Calculated properties

- rs-MgO (16-f.u. supercell, 2 Mg replaced with Be), lowest arrangement found, stress-free, space group Cc, pseudocubic axes a ≤ b ≤ c: PBEsol (remark: not checked against measurements; includes local shifts around the defects) mean polar displacement of Mg along a 0.034 Å, mean polar displacement of Mg along b 0.000 Å, mean polar displacement of Mg along c 0.040 Å, ionic polarization from formal charges 19.5 μC/cm²